Calculated properties

a-InGaZnO₄ (cooling rate 3 K/ps), O atom (neighbours In at 2.29 Å (which has 6 O), Zn at 2.29 Å (4 O), In at 2.29 Å (5 O), In at 2.32 Å (5 O), In at 2.34 Å (6 O); 2.82 Å from the defect) at an O vacancy (charge +1; the missing O was bonded to 2 In and 1 Ga; nearest metals In at 2.0 Å, Ga at 2.0 Å, In at 2.1 Å, Ga at 3.3 Å and Zn at 3.5 Å) by r2SCAN meta-GGA (remark: not checked against measurements; a learned potential made the glass; it may ionize in a larger cell; this form is never the stable one in HSE06) → ¹⁷O Fermi contact term -96.0 MHz, ¹⁷O hyperfine coupling Axx (smallest-magnitude principal value) -80.0 MHz, oxygen-17 principal hyperfine parameter A of intermediate magnitude -81.0 MHz, principal ¹⁷O hyperfine coupling constant of largest magnitude -126 MHz